| Crystal | Symmetry | Case | Theory | Remark | Result |
|---|---|---|---|---|---|
| zircon-type HfSiO₄ | - | Si(Hf)–Y(Hf) pair, charge -2, spin 1/2, about C1 symmetry, nucleus: Y with 8 O at 2.18 to 2.39 Å, part of the defect, 3.2 Å from the atom with the most spin | DD-PBE0 on HSE06 geometries | - | net spin on the atom (in its Voronoi cell) 0.000 electrons |
| ZnO (wurtzite), Li content 4.17% and Y content 4.17% of cation sites | - | stress-free, single Zn₄₄Li₂Y₂O₄₈ special quasirandom structure, collective polarization reversal through the hexagonal-BN-like intermediate | r2SCAN+rVV10 | - | mean travel of the anions relative to the cations 1.208 Å; effective charge of an anion over its travel -2.00 e |
| diamond-cubic Ge | Fd3̄m, no. 227 | Ga(Ge)–V(Ge) pair, ground-state configuration in each charge state | HSE06 | - | relaxation volume (charge -2, Fermi level at the valence band top) -12.7 Å³; relaxation volume (charge -2, Fermi level at the conduction band bottom) -28.9 Å³; slope of the formation energy with tensile biaxial strain in the (001) plane (charge -2, Fermi level at the valence band top, minimum over orientations) 51 meV/%; slope of the formation energy with tensile biaxial strain in the (001) plane (charge -2, Fermi level at the valence band top, maximum over orientations) 123 meV/%; slope of the formation energy with tensile strain under uniaxial stress along [110] (charge -2, Fermi level at the valence band top, minimum over orientations) -11 meV/%; slope of the formation energy with tensile strain under uniaxial stress along [110] (charge -2, Fermi level at the valence band top, maximum over orientations) 62 meV/% |
| cleavage of the Ti–O bond of Ti(OSiH₃)₂(OH)–OSiH₃, a molecular model of titanium silicate, by HF together with H₃O⁺ in water | - | explicit solvation by 3 extra waters, 1 molar etchant in preassociated form, bond from metal to entering group formed first | B3LYP-D4/C-PCM | this method missed its lab check; the metal has fewer neighbors than in many solids, so may react far more easily than its film; the metal may hold too few waters; ωB97M-V's barriers on metals are below measured ones; forms with a further bridge, which can be much lower, were left out | Gibbs energy rise at 25 °C (between the two points that set ωB97M-V's barrier) 21.0 kJ/mol |
| ZrSiO4 | I41/amd | vanadium (V, which isn't a vacancy) on Zr's site | HSE06 | less sure for a partly filled d or f shell; the host's gap may be too narrow; this method missed its lab check | transition level above valence band (+1/0) 1.09 eV; transition level below conduction band (+1/0) 5.37 eV; transition level above valence band (0/-1) 2.41 eV; transition level below conduction band (0/-1) 4.05 eV; transition level above valence band (-1/-2) 5.00 eV; transition level below conduction band (-1/-2) 1.45 eV |
| In-Ga-O in the amorphous phase (In:Ga at. ratio 3:1) | - | In atom (bonded to 6 O; 3.81 Å from the defect) at an O vacancy (charge +2; the missing O was bonded to 3 In and 1 Ga; nearest metals In at 2.0 Å, In at 2.0 Å, Ga at 2.2 Å, In at 2.6 Å and Ga at 3.7 Å) | r²SCAN | such values missed their lab check, which had only other elements; a learned potential made the glass | quadrupole coupling C_Q of ¹¹⁵In 165 MHz; field-gradient asymmetry η 0.17 |
| MoO2Cl2 adsorbed on GaN(0001), with three Cl for every four top Ga atoms | - | coverage 0.95 per nm², intact | rev-vdW-DF2//r2SCAN+rVV10 | not checked against measurements; distant slab atoms move, so it may depend on the cell's size; the slab has an unscreened polarization field | adsorption energy (negative if bound) -0.40 eV |
| gaseous W(CO)5(NH3) | - | name: amminepentacarbonyltungsten | r2SCAN-D4//ωB97X-D3(BJ) | not checked against measurements | adiabatic electron affinity (the anion is in loosely held pieces) 1.13 eV; anion vertical detachment energy (the anion is in loosely held pieces) 2.38 eV |
| P substituting for Si, plus added H, near the interface of the HfO₂/SiO₂ stack on Si₀.₇₅Ge₀.₂₅(001) strained to Si | - | 7.3 Å inside Si₀.₇₅Ge₀.₂₅ from interface 1, the top Si₀.₇₅Ge₀.₂₅ (001) surface capped by SiO₂ | HISS | one site in one model; a metastable level in HSE06; the passivant doesn't stay bonded at the defect; the same calculation in HSE06 missed its lab check | transition level above valence band of Si0.75Ge0.25 (+2/+1) 0.42 eV |
| *CH₃CH₂I → *CH₃CHI + *H on Rh(111) predosed with fluorine to 9.9 atoms nm⁻² | - | A = 1.01 nm² | optB88-vdW//rev-vdW-DF2 | the same calculation in rev-vdW-DF2 missed its lab check on clean surfaces' barriers; an adsorbed state may be short-lived | reverse activation barrier from the separately adsorbed products 0.54 eV |
| tungsten substituting for gallium together with added fluorine near the amorphous HfO₂/amorphous InGaZnO₄ interface | - | 1.4 Å from interface 1 on the amorphous InGaZnO₄ side | r²SCAN | one site in one model; shallow levels aren't counted; includes a wider rearrangement of the stack | stable charge across the gap of amorphous InGaZnO4 2 e |
| elementary step SiH₄* → SiH₃* + H* on Mo(110) precovered with 2.3 cyclopentadienyl groups per nm² | - | A = 1.75 nm² | rev-vdW-DF2 | this method missed its lab check on clean surfaces' barriers; the clean surface's value is doubtful; the clean surface's cell may differ in width | energy of the transition state less that on the clean surface, both relative to the gas -0.04 eV |
| SiH₄(a) → SiH₃(a) + H(a) on Si-terminated TaSi₂(101̄2) predosed to a coverage of 9.2 Cl atoms/nm² | - | A = 1.53 nm² | optB88-vdW//rev-vdW-DF2 | the same calculation in rev-vdW-DF2 missed its lab check on clean surfaces' barriers; the layer has a lower arrangement that the search missed; the surface itself rearranges; the layer rearranges into a higher form than its reference, and a lower one may exist; may include a further rebuilding of the surface; the layer is metastable; it binds differently on the clean surface | energy of the transition state less that on the clean surface, both relative to the gas 1.55 eV |
| amorphous multicomponent oxide with In, Ga and Zn cations in a mole ratio of 1:2:1 | - | Ga atom (bonded to 4 O; 3.42 Å from the defect) at an O vacancy with two H 2.2 and 4.7 Å away (charge +2; as one H on metal and a hydroxyl; the missing O was bonded to 2 In, 1 Ga and 1 Zn; the metals nearest to the vacant site are Zn at 2.0 Å, Ga at 2.1 Å, In at 2.5 Å, In at 2.9 Å and Ga at 3.2 Å) | HSE06 on r2SCAN geometries | such values missed their lab check; a learned potential made the glass | quadrupole coupling C_Q of ⁷¹Ga 8.9 MHz |
| In/Y co-doped zinc-blende AlN (16.7% In and 16.7% Y, as fractions of cation sites) | - | no applied stress, one SQS realization with cell contents Al₃₂In₈Y₈N₄₈ | r2SCAN+rVV10 | the same calculation in HSE06 missed its lab check | calculated band gap (counting any defect levels) 2.6 eV |
| amorphous In-Ga oxide (In:Ga = 1:2) | - | In atom (bonded to 6 O; 3.36 Å from the defect) at interstitial H (charge +1; as a hydroxyl; nearest metals Ga at 2.4 Å, Ga at 2.4 Å, Ga at 3.0 Å, Ga at 3.1 Å and In at 3.4 Å) | HSE06 on r2SCAN geometries | such values missed their lab check, which had only other elements; a learned potential made the glass | quadrupole coupling C_Q of ¹¹⁵In 201 MHz |
| TiO₂ (titanium oxide) | I4₁/amd, no. 141 | brittle cleavage parallel to the (101) crystallographic plane, anatase, split between layers spaced 1.18 Å apart, with O as the outermost layer on each side | r²SCAN | - | traction (at a rigid opening of 0.15 Å) 18.1 GPa; traction (at a rigid opening of 0.3 Å) 24.3 GPa; traction (at a rigid opening of 0.38 Å) 24.9 GPa; traction (at a rigid opening of 0.45 Å) 24.5 GPa; traction (at a rigid opening of 0.6 Å) 22.1 GPa; traction (at a rigid opening of 0.8 Å) 17.7 GPa |
| perovskite modification of KNbO₃ | - | film normal (110), -2% biaxial strain, space group No. 38 (Amm2) | r2SCAN+rVV10 | not checked against measurements | effective coordination number of Nb 5.5; largest displacement of Nb from its ideal site 0.18 Å; largest displacement of O from its ideal site 0.02 Å |
| freestanding (111) film of cubic-phase CeO₂ (fluorite, space group Fm-3m) with a thickness of 6 cation layers | - | 1×2, no adsorbates, 2 La_Ce + 1 V_O / 102 Å², dopants mid-film | r2SCAN+rVV10 | not checked against measurements; the k-mesh can miss a band edge | ionisation energy (face with the higher vacuum level) 6.62 eV; ionisation energy (face with the lower vacuum level) 6.50 eV; electron affinity (face with the higher vacuum level) 4.58 eV; electron affinity (face with the lower vacuum level) 4.46 eV; calculated band gap (counting any surface states) 2.0 eV |
| hydroxylated (1̄11) surface of monoclinic ZrO₂ with 4.5 bridging OH groups per nm² | - | N atom (bonded to 2 C and Zr, and to Zr of the surface; one of 2 alike) of intact adsorbed Zr(NEtMe)4, surface concentration Γ = 0.75 nm⁻² | r2SCAN+rVV10 | a bond of the surface opens | shortest bond length N-C 1.48 Å; longest bond length N-C 1.50 Å; bond length N-Zr 2.44 Å; bond length N-Zr (to the surface) 2.44 Å; height above the adsorbate-free surface's top heavy atom 1.3 Å |
| periodic (001) heterostructure of alternating B1-phase MgO and BeO layers | - | (m, n) = (5, 1) cation planes, stress σ = 0, SG P21, a_pc ≤ b_pc | r2SCAN+rVV10 | this method missed its lab check; functionals give different space groups | soft-mode share of the ionic permittivity along a 0.65; soft-mode share of the ionic permittivity along b 0.62 |
| Fe_Mo with an adjacent Se vacancy in freestanding single-layer 2H-MoSe₂ | - | - | HSE06 | such sites, shapes and spins missed their lab check | distance from the Fe atom to its nearest neighbour, Se (charge +1) 2.42 Å; Bader charge of the Fe atom (charge +1) 0.74 e; distance from the Fe atom to its nearest neighbour, Se (charge 0) 2.38 Å; Bader charge of the Fe atom (charge 0) 0.74 e; distance from the Fe atom to its nearest neighbour, Se (charge -1) 2.38 Å; Bader charge of the Fe atom (charge -1) 0.74 e |
| H atom transfer from adsorbed CH₂CCH₂ to the Al-terminated NiAl(100) surface, leaving CH₂CCH* | - | - | rev-vdW-DF2 | not checked against measurements | reaction energy (each species adsorbed separately) -0.18 eV |
| zincite (ZnO) | - | Hᵢ defect, defect charge of +1 | HSE06 (partly with r2SCAN force constants) + T-matrix | not checked against measurements; the defect's scattering is probably a little low; a charged defect's resonance can depend on the cell's size; rough, as an atom is too loosely held to be harmonic | lowest resonant phonon-scattering frequency (sharp or broad, from the scattering phase shifts) 1.8 THz |